{"compound": "P-4m2 AlInP2(100) [zincblende (110)] on P63/mmc K3Bi(10-10)", "method": "r²SCAN+rVV10", "work of separation [J/m²]": 0.692, "shortest distance across [Å]": 3.00, "interface dipole [eV]": 2.67}